compound & space group & method & volume per atom [Å^3/atom] \\
\hline
orthorhombic Ca-Zn-Cd compound Ca$_3$Zn$_3$Cd & Imm2, no. 44 & DFT-HSE06 & 26.4 \\